Task: estimate the r2SCAN+rVV10 result for zinc blende GaN doped with 4.17% Sb on the cation sites (relaxed lattice parameters and positions (zero stress), one Ga<sub>46</sub>Sb<sub>2</sub>N<sub>48</sub> SQS, no configurational averaging).
Answer: volume per cation site 23.07 Å³

Task: estimate the r2SCAN+rVV10 result for layered hexagonal ZnO doped with 41.7 cat% Mg, held flat (relaxed lattice parameters and positions (zero stress), one Zn<sub>28</sub>Mg<sub>20</sub>O<sub>48</sub> SQS, no configurational averaging).
Answer: volume per cation site 22.16 Å³ and c/a ratio 1.249